Computed values

* C2H2(ads) → CHC(ads) + H(ads) on the Rh(100) surface: rev-vdW-DF2 carbon-hydrogen distance in the activated complex (bond being broken) 1.54 Å, imaginary frequency of the transition state (magnitude, rigid slab) 801 cm-1, q_ads(TS), net Bader charge -0.39 e, E_ZPE(TS) − E_ZPE(IS) -0.15 eV